Computed values

[r²SCAN+rVV10 on rev-vdW-DF2 geometries] bare rutile TiO2(110), ordered monolayer of the alcohol C4H10O (R-OH → RO* + H*, R = butyl, H* on a surface anion), 5.23 molecules per nm², 2 per cell (remark: not checked against measurements; sensitive to the slab's thickness; not every molecule is bonded to the surface; protons moved, so the layer isn't quite the equation's product): energy of reaction per attached molecule starting from the unfunctionalised substrate and the gas (negative if downhill) = -1.25 eV
[GGA-PBEsol] scandium-doped Hf0.75Zr0.25O2, antipolar orthorhombic phase (Pbca), 6.25% of cation sites doped, 1.56% of oxygen sites vacant as compensation, zero stress, one Hf23Zr7Sc2O63 special quasirandom structure (SQS) (remark: not checked against measurements): energy referenced to the polar Pca21 structure = -13.2 meV per formula unit